DFT results

Ir(CH₂CHCH₂)₃(ads) → Ir(CH₂CHCH₂)₂(CH₂CHCH)(ads) + H(ads) on Ir(111) at a NH precoverage of 5.6 nm⁻², simulation cell of 1.61 nm² in the surface plane by rev-vdW-DF2 (remark: this method missed its lab check on clean surfaces' barriers; the layer has a lower arrangement that the search missed; the search may have missed a lower arrangement of the layer) → activation energy (Ea) relative to the adsorbed reactant state 0.78 eV, ETS relative to the gas-phase reactant 0.00 eV
the reaction Ru(Me-amd)2(CO)2* → Ru(Me-amd)(CO)2* + Me-amd* on Ru(0001) precovered with 5.7 NH per nm², 1.59 nm² cell, Me-amd: N,N'-dimethylacetamidinate by rev-vdW-DF2 (remark: this method missed its lab check on clean surfaces' barriers) → activation energy (Ea) relative to the adsorbed reactant state 0.65 eV, ETS relative to the gas-phase reactant -2.71 eV
reaction Rh(EtCp)(chd)* → Rh(EtCp)* + chd* on Rh(111) precovered with 1.3 (EtCp) per nm², 1.57 nm² cell, chd: 1,3-cyclohexadiene by r2SCAN+rVV10//rev-vdW-DF2 (remark: the same calculation in rev-vdW-DF2 missed its lab check on clean surfaces' barriers; a lower path may have been missed; only an estimate, as no saddle converged; the slab's lower magnetic state isn't used) → activation energy (Ea) relative to the adsorbed reactant state 2.85 eV, ETS relative to the gas-phase reactant 1.30 eV
HCOOH(ads) → HCOO(ads) + H(ads) on Mo(321) at a C₆H₆ precoverage of 1.2 nm⁻², simulation cell of 1.67 nm² in the surface plane by rev-vdW-DF2 (remark: this method missed its lab check on clean surfaces' barriers) → activation energy (Ea) relative to the adsorbed reactant state 0.48 eV, reverse activation barrier from the separately adsorbed products 1.91 eV